First-principles data

AMSET (r²SCAN's bands fitted to HSE06's, with spin-orbit coupling) gives SnGeO<sub>4</sub> in P2/c (temperature: 300, bands: hse06, carriers: electrons, doping: 19) a Seebeck coefficient with 10¹⁹ electrons per cm³ at 300 K by AMSET of -105 μV/K, a peak power factor with electrons at 300 K by AMSET of 3.7 μW/(cm K²), a peak power factor with electrons at 300 K by AMSET along the best axis of 3.8 μW/(cm K²), a ratio of the best axis's peak power factor with electrons at 300 K by AMSET to the worst axis's at that doping of 1.1 and a peak figure of merit with electrons at 300 K for an assumed lattice of 0.10.